Calculated properties

1. monoclinic zirconium(IV) oxide, Ge(Zr)-Y(Zr) associate, charge 0, spin 1/2, about C1 symmetry, nucleus: Zr with 7 O at 2.02 to 2.36 Å, 2.12 Å from the atom with the most spin: HSE06 (remark: a lower, rearranged state exists) quadrupolar coupling constant of ⁹¹Zr -40.6 MHz, nuclear quadrupole coupling asymmetry η 0.62, spin density integrated over the atom's Voronoi cell -0.019 electrons, PAW-sphere s spin population of the atom -0.003 electrons, PAW-sphere p spin population of the atom -0.001 electrons, integrated d spin density inside the atomic PAW sphere -0.014 electrons
2. ordered Hf0.5Zr0.5O2 (space group No. 7), Ga(Hf)-Ga(Hf) associate, polar orthorhombic phase, Hf and Zr in alternate (001) planes, charge -1, spin 1/2, about C1 symmetry, nucleus: Zr with 7 O at 2.03 to 2.29 Å, 2.19 Å from the atom with the most spin: HSE06 (remark: this charge is never the stable one; the sign means little, as η is near 1) quadrupolar coupling constant of ⁹¹Zr 28.7 MHz, nuclear quadrupole coupling asymmetry η 0.93